When the Ir_Al defect in sapphire (alumina) (charge -2, spin 1, about C3 symmetry, nucleus: Al with 6 O at 1.78 to 2.00 Å, 3.63 Å from the atom with the most spin, mean of 3 alike) is calculated with hybrid DFT (HSE06) (remark: this charge is never the stable one; the isotropic part lacks core polarization), the isotropic ²⁷Al HFCC is 1.79 MHz and the ²⁷Al dipolar hyperfine coupling b (A∥ = a_iso + 2b) is 0.41 MHz.
We ran r2SCAN on HSE06 geometries on a B_Al-B_Al pair in w-aluminum nitride (charge +1, spin 1/2, about C1 symmetry, nucleus: Al with 4 N at 1.88 to 1.93 Å, 4.29 Å from the atom with the most spin) (remark: the isotropic part lacks core polarization) and found that its isotropic ²⁷Al HFCC is 17.7 MHz and its ²⁷Al dipolar hyperfine coupling b (A∥ = a_iso + 2b) is 3.01 MHz.